DFT results

With a mean-field microkinetic model on r2SCAN+rVV10//rev-vdW-DF2 (worse than guessing on published processes), we obtain for thermal ALD of RhAl on Al/Rh-terminated RhAl(110) from Rh(CH2CHCH2)(CO)2, then Al(N(CH3)2)3, then H2 (doses: 10 Pa for 2 s then 100 Pa for 10 s then 100 Pa for 10 s, with 5 s purges) (remark: this model missed its lab check; the model has no sink for the precursor's carbon, so any that stays limits growth; self-limited growth, with solid AlN favoured; not yet steady; may be a numerical spike) a net growth per cycle (GPC) of Al at 200 °C of 0.29 atoms/nm² and a net growth per cycle (GPC) of Rh at 200 °C of 0.29 atoms/nm².